Simulation summary

InCa2PN4(110) surface (space group Pmn21)
functional: DFT (r2SCAN)
E_surf: 0.80 J/m²

Ag5Te3(100) surface (space group I4/mcm)
functional: r²SCAN+rVV10
E_surf: 0.36 J/m²

AlFe14V(011) surface (space group Cmmm)
functional: DFT (r2SCAN)
E_surf: 2.48 J/m²

L21 InAg2Pr(111) surface
functional: DFT (r2SCAN)
E_surf: 1.06 J/m²

Pb2OSe (space group P21/m), (100) surface
functional: DFT (r2SCAN)
E_surf: 0.21 J/m²

In5Au3Ca2(130) surface (space group Cmc21)
functional: r²SCAN+rVV10
remark: perhaps lowered by a distortion
E_surf: 1.02 J/m²

CuPt-type In0.5Ga0.5P(11-20) surface
functional: DFT (r2SCAN)
E_surf: 0.71 J/m²

La2MgGeO6 (space group P21/c), (010) surface
functional: DFT (r2SCAN)
E_surf: 1.36 J/m²

Bi3La3O11(111) surface (space group Pn-3)
functional: DFT (r2SCAN)
E_surf: 0.41 J/m²

Pt3Hf(001) surface (space group Pmmn)
functional: DFT (r2SCAN)
E_surf: 1.79 J/m²

Al2Zn3(01-15) surface (space group R-3m)
functional: DFT (r2SCAN)
E_surf: 0.69 J/m²

Mg2HgCdS4 (space group I-42m), (102) surface
functional: DFT (r2SCAN)
E_surf: 0.51 J/m²

Ru3Sr4O12(100) surface (space group Pmn21)
functional: DFT (r2SCAN)
E_surf: 0.82 J/m²

Th3CeO8(0001) surface (space group R-3m)
functional: DFT (r2SCAN)
E_surf: 0.93 J/m²

Ru3Ge7(110) surface (space group Im-3m)
functional: DFT (r2SCAN)
E_surf: 1.27 J/m²

Mg3NF3 (space group Pm-3m), (100) surface
functional: DFT (r2SCAN)
E_surf: 0.90 J/m²